At the r2SCAN+rVV10 level, Ta at the Pb position in clausthalite (PbSe) (1 in 16) (remark: doubtful) shows a substitutional energy of 2.31 eV. At the r2SCAN level, Si at the Al position (site 1 of 2) in Ga4Al3Sb7 [P1, triclinic] (1 in 6) shows a computed largest gap near E_F of 0.628 eV and a computed energy separation between the highest filled and lowest empty states of 0.000 eV. At the MACE-MPA-0 (machine-learned potential) level, the (1 1 0) MnCo5Ga4 surface [P4/mmm, tetragonal] (6.0 Å film) shows a surface formation energy of 1.61 J/m^2. According to r2SCAN, I at the Se position (next to 3 Ag, 1 Bi and 2 Sb) in Ag2BiSbSe4 [Imma, orthorhombic] (1 in 16) has a substitutional energy of 0.69 eV. At the HSE06 level, Al at the Si position in MgLaRhSi2 [I-4m2, tetragonal] (1 in 10) shows a density of states within about 0.4 eV of the Fermi energy of 0.403 states/eV per atom. According to rev-vdW-DF2, Ba2Pt5Si [I4mm] has a density of states within about 0.4 eV of the Fermi energy of 0.385 states/eV per atom. According to PBEsol, O substituting for C (next to 3 Nb and 3 V) in TaNb4VC3 [P3m1] (1 in 12) has a substitutional energy of -2.46 eV. According to HSE06, the (0 1 0) YPt2In surface [P21/m, monoclinic] (8.7 Å film) has an electron work function of 4.09 eV.